Simulation summary

LDA gives a two-dimensional (2D) nanosheet of 1T-NbTe$_{2}$ (P$\bar{3}$m1) (2 layers) a cleavage energy of 0.3 J/m2.
HSE06+D3 gives a two-dimensional (2D) nanosheet of ZrHfS$_{2}$Se$_{2}$ (P2$_{1}$/m) (2 layers) a cleavage energy of 0.2 J/m2.
SevenNet-l3i5+D3(BJ) (machine-learned potential) predicts that a two-dimensional (2D) nanosheet of GaSF (P3m1) (1 layer) has a cleavage energy of 0.4 J/m2.
rVV10 gives a two-dimensional (2D) nanosheet of MoMgF$_{6}$ (C2/m) (2 layers) a cleavage energy of 0.3 J/m2.